First-principles data

Compound; System; Theory; Remark; Dissociation energy at 0 K [eV]
gas-phase dissociation ZnH(tBu) → ZnH + tBu; -; ωB97M-V//ωB97X-D3(BJ); not checked against measurements; 2.52
Cu + PF3 dissociation channel of the isolated Cu(PF3) molecule; -; CCSD(T)//ωB97X-D3(BJ); not checked against measurements; 0.36
dissociation of gaseous NbF5(AsH3) into NbF5 and AsH3; -; r2SCAN-D4//ωB97X-D3(BJ); not checked against measurements; 0.34
the gas-phase dissociation CF3CHFCHF2 → CHF2CHF + CF3; parent molecule: 1,1,1,2,3,3-hexafluoropropane; PBE0-D3(BJ)//ωB97X-D3(BJ); not checked against measurements; 3.79
dissociation of gaseous Nb(OH)2 into Nb(OH) and OH; -; ωB97M-V//ωB97X-D3(BJ); not checked against measurements; 5.51
gas-phase dissociation Ti(OMe) → Ti + OCH3; -; PBE0-D3(BJ)//ωB97X-D3(BJ); "not checked against measurements; a ground state's spin is unsure"; 4.12
the gas-phase dissociation ZnPh2 → ZnPh + Ph; -; B2GP-PLYP-D3(BJ)//ωB97X-D3(BJ); not checked against measurements; 3.61
the gas-phase dissociation GaCl2(StBu) → GaCl2 + StBu; -; r2SCAN-D4//ωB97X-D3(BJ); not checked against measurements; 3.24
the gas-phase dissociation SeH(SiH3) → SeH + SiH3; -; r2SCAN-D4//ωB97X-D3(BJ); not checked against measurements; 3.11
the gas-phase dissociation ZrCl3(NH2) → ZrCl2(NH2) + Cl; -; PBE0-D3(BJ)//ωB97X-D3(BJ); not checked against measurements; 4.92
gas-phase diatomic SbH dissociating to Sb + H; -; PBE0-D3(BJ)//ωB97X-D3(BJ); not checked against measurements; 2.46
gas-phase dissociation Zr(MeCp)2Me → Zr(MeCp)Me + MeCp; -; r2SCAN-D4//ωB97X-D3(BJ); not checked against measurements; 4.41
the gas-phase dissociation AlH2(vinyl) → AlH(vinyl) + H; -; ωB97M-V//ωB97X-D3(BJ); not checked against measurements; 3.69
reaction GaH(NH3)(g) → Ga(NH3)(g) + H(g); -; ωB97M-V//ωB97X-D3(BJ); not checked against measurements; 2.85
reaction Sc(SiH3)Cl2(g) → Sc(SiH3)Cl(g) + Cl(g); -; B2GP-PLYP-D3(BJ)//ωB97X-D3(BJ); not checked against measurements; 5.32
reaction WCl(OH)(g) → W(OH)(g) + Cl(g); -; B2GP-PLYP-D3(BJ)//ωB97X-D3(BJ); "not checked against measurements; a ground state's spin is unsure"; 4.96
reaction SbH2I(g) → SbHI(g) + H(g); -; CCSD(T)//ωB97X-D3(BJ); not checked against measurements; 2.66
gas-phase dissociation GaBr3(py) → GaBr2(py) + Br; py: pyridine; PBE0-D3(BJ)//ωB97X-D3(BJ); not checked against measurements; 3.80
reaction CoCl2(PH3)(g) → CoCl(PH3)(g) + Cl(g); -; ωB97M-V//ωB97X-D3(BJ); not checked against measurements; 3.43
gas-phase dissociation SnH2(vinyl) → SnH(vinyl) + H; -; r2SCAN-D4//ωB97X-D3(BJ); not checked against measurements; 2.04
gas-phase dissociation In(O)Me → InMe + O; -; r2SCAN-D4//ωB97X-D3(BJ); not checked against measurements; 3.61
gas-phase dissociation SnMe2(NH2)2 → SnMe2(NH2) + NH2; -; PBE0-D3(BJ)//ωB97X-D3(BJ); not checked against measurements; 3.08
dissociation of gaseous RuO2(OH) into RuO2 and OH; -; CCSD(T)//ωB97X-D3(BJ); "not checked against measurements; some of this molecule's thresholds have a large triples correction"; 3.30
the gas-phase dissociation SnH(vinyl) → Sn(vinyl) + H; -; PBE0-D3(BJ)//ωB97X-D3(BJ); not checked against measurements; 2.52
the gas-phase dissociation PbH2 → PbH + H; -; r2SCAN-D4//ωB97X-D3(BJ); not checked against measurements; 2.12
reaction TaCl3Br(g) → TaCl3(g) + Br(g); -; ωB97M-V//ωB97X-D3(BJ); "not checked against measurements; a ground state's spin is unsure; spin-contaminated"; 3.52
dissociation of gaseous In(NCO)3 into In(NCO)2 and NCO; -; B2GP-PLYP-D3(BJ)//ωB97X-D3(BJ); not checked against measurements; 3.62
reaction MnO(OH)(g) → Mn(OH)(g) + O(g); -; PBE0-D3(BJ)//ωB97X-D3(BJ); not checked against measurements; 4.08
the gas-phase dissociation Mg(NH2) → Mg + NH2; -; ωB97M-V//ωB97X-D3(BJ); not checked against measurements; 1.73
gas-phase dissociation Ir(OMe)2 → Ir(OMe) + OCH3; -; ωB97M-V//ωB97X-D3(BJ); "not checked against measurements; a ground state's spin is unsure"; 3.46
the gas-phase dissociation FeCp → Fe + Cp; -; PBE0-D3(BJ)//ωB97X-D3(BJ); "not checked against measurements; a ground state's spin is unsure"; 2.68
reaction BClI2(g) → BI2(g) + Cl(g); -; PBE0-D3(BJ)//ωB97X-D3(BJ); not checked against measurements; 4.89